Calculated properties

With LAK on r²SCAN geometries, we obtain for SiGe:P (F-43m, N_P = 3.7×10²⁰ cm⁻³, 1.56% of Ge sites) (ordered alloy, periodic array of neutral dopants, at the undoped r2SCAN lattice, no spin-orbit coupling) (remark: not checked against measurements) an energy shift of the top of the valence band on doping, with the cores of the host atoms lined up of -0.028 eV, an unfolded weight at the valence band edge E_v of 99 %, a phosphorus character of the valence band edge of 0.4 %, a ΔE_C on doping (host-core aligned) of -0.048 eV, a CBM spectral weight of 96 % and a P share of the CB edge of 3.0 %.
Calculations on InAs (F-43m) with C on 3.12% of the As sites (5.6×10²⁰ cm⁻³) (periodic array of neutral dopants, at the undoped r2SCAN+rVV10 lattice, no spin-orbit coupling) with HSE06 on r²SCAN geometries (remark: not checked against measurements) yield an energy shift of the top of the valence band on doping, with the cores of the host atoms lined up of 0.047 eV, an unfolded weight at the valence band edge E_v of 98 %, a carbon character of the valence band edge of 1.9 %, a ΔE_C on doping (host-core aligned) of -0.057 eV, a CBM spectral weight of 97 % and a C share of the CB edge of 2.2 %.
Calculations on SiGe (F-43m) with Sb on 3.12% of the Si sites (7.3×10²⁰ cm⁻³) (ordered alloy, periodic array of neutral dopants, at the undoped r2SCAN lattice, no spin-orbit coupling) with TASK on r²SCAN geometries (remark: not checked against measurements) yield an energy shift of the top of the valence band on doping, with the cores of the host atoms lined up of -0.044 eV, an unfolded weight at the valence band edge E_v of 99 %, an antimony character of the valence band edge of 2.7 %, a ΔE_C on doping (host-core aligned) of -0.075 eV, a CBM spectral weight of 98 % and a Sb share of the CB edge of 4.5 %.
Calculations on InGaZnO₄ (space group R3m) with 4% Sn substitution on the In sublattice (4.9×10²⁰ cm⁻³) (crystal with Ga and Zn in separate layers, periodic array of neutral dopants, at the undoped r2SCAN lattice, no spin-orbit coupling) with LAK on r²SCAN geometries (remark: not checked against measurements) yield an energy shift of the top of the valence band on doping, with the cores of the host atoms lined up of 0.002 eV, an unfolded weight at the valence band edge E_v of 100 %, a tin character of the valence band edge of 0.0 %, a ΔE_C on doping (host-core aligned) of -0.048 eV, a CBM spectral weight of 99 % and a Sn share of the CB edge of 1.7 %.
With DFT-r2SCAN, we obtain for InGaZnO₄ (space group R3m) with 6.25% Si substitution on the Ga sublattice (7.7×10²⁰ cm⁻³) (crystal with Ga and Zn in separate layers, periodic array of neutral dopants, at the undoped r2SCAN lattice, no spin-orbit coupling) (remark: not checked against measurements) an energy shift of the top of the valence band on doping, with the cores of the host atoms lined up of -0.038 eV, an unfolded weight at the valence band edge E_v of 96 %, a silicon character of the valence band edge of 0.0 %, a ΔE_C on doping (host-core aligned) of -0.039 eV, a CBM spectral weight of 99 % and a Si share of the CB edge of 0.7 %.
Calculations on germanium (space group Fd-3m) with a substitutional aluminum concentration of 1.4×10²¹ atoms/cm³ (3.12 at.%) (periodic array of neutral dopants, at the undoped r2SCAN lattice, no spin-orbit coupling, conduction band edge taken at L) with TASK on r²SCAN geometries (remark: not checked against measurements) yield an energy shift of the top of the valence band on doping, with the cores of the host atoms lined up of 0.139 eV, an unfolded weight at the valence band edge E_v of 97 %, an aluminum character of the valence band edge of 2.2 %, a ΔE_C on doping (host-core aligned) of 0.142 eV, a CBM spectral weight of 93 % and an Al share of the CB edge of 1.0 %.
Calculations on InAs (F-43m) with Mg on 3.12% of the In sites (5.6×10²⁰ cm⁻³) (periodic array of neutral dopants, at the undoped r2SCAN+rVV10 lattice, no spin-orbit coupling) with TASK on r²SCAN geometries (remark: not checked against measurements) yield an energy shift of the top of the valence band on doping, with the cores of the host atoms lined up of 0.027 eV, an unfolded weight at the valence band edge E_v of 99 %, a magnesium character of the valence band edge of 0.2 %, a ΔE_C on doping (host-core aligned) of 0.114 eV, a CBM spectral weight of 97 % and a Mg share of the CB edge of 0.3 %.
Calculations on 4H-SiC (P63mc) doped with boron to 3.0×10²¹ cm⁻³ (6.25% of the silicon sites) (periodic array of neutral dopants, site beside 4 C (hexagonal), at the undoped r2SCAN lattice, site symmetry 3m, no spin-orbit coupling) with TASK on r²SCAN geometries (remark: not checked against measurements; another form is close in energy, and other methods may prefer it) yield an energy shift of the top of the valence band on doping, with the cores of the host atoms lined up of 0.341 eV, an unfolded weight at the valence band edge E_v of 86 %, a boron character of the valence band edge of 3.3 %, a ΔE_C on doping (host-core aligned) of 0.244 eV, a CBM spectral weight of 99 % and a B share of the CB edge of 0.6 %.
Calculations on InP:Se (F-43m, N_Se = 6.1×10²⁰ cm⁻³, 3.12% of P sites) (periodic array of neutral dopants, at the undoped r2SCAN+rVV10 lattice, no spin-orbit coupling) with DFT-r2SCAN (remark: not checked against measurements) yield an energy shift of the top of the valence band on doping, with the cores of the host atoms lined up of -0.059 eV, an unfolded weight at the valence band edge E_v of 99 %, a selenium character of the valence band edge of 1.5 %, a ΔE_C on doping (host-core aligned) of -0.082 eV, a CBM spectral weight of 98 % and a Se share of the CB edge of 1.5 %.
Calculations on silicon (space group Fd-3m) with a substitutional thallium concentration of 1.5×10²¹ atoms/cm³ (3.12 at.%) (periodic array of neutral dopants, at the undoped r2SCAN lattice, no spin-orbit coupling) with DFT-r2SCAN (remark: not checked against measurements) yield an energy shift of the top of the valence band on doping, with the cores of the host atoms lined up of 0.356 eV, an unfolded weight at the valence band edge E_v of 77 %, a thallium character of the valence band edge of 12 %, a ΔE_C on doping (host-core aligned) of 0.104 eV, a CBM spectral weight of 95 % and a Tl share of the CB edge of 4.0 %.
With HSE06 on r²SCAN geometries, we obtain for SnO2 (P42/mnm) with Si on 4.17% of the Sn sites (1.1×10²¹ cm⁻³) (periodic array of neutral dopants, at the undoped r2SCAN lattice, no spin-orbit coupling) (remark: not checked against measurements) an energy shift of the top of the valence band on doping, with the cores of the host atoms lined up of 0.159 eV, an unfolded weight at the valence band edge E_v of 84 %, a silicon character of the valence band edge of 0.0 %, a ΔE_C on doping (host-core aligned) of -0.044 eV, a CBM spectral weight of 99 % and a Si share of the CB edge of 1.3 %.
With DFT-r2SCAN, we obtain for 4H-SiC (space group P6₃mc) with 1.56% of the Si atoms replaced by As (7.6×10²⁰ cm⁻³) (periodic array of neutral dopants, site beside 4 C (quasi-cubic), at the undoped r2SCAN lattice, site symmetry 3m, no spin-orbit coupling) (remark: not checked against measurements; another form is close in energy, and other methods may prefer it) an energy shift of the top of the valence band on doping, with the cores of the host atoms lined up of -0.024 eV, an unfolded weight at the valence band edge E_v of 99 %, an arsenic character of the valence band edge of 0.2 %, a ΔE_C on doping (host-core aligned) of -0.054 eV, a CBM spectral weight of 89 % and an As share of the CB edge of 3.3 %.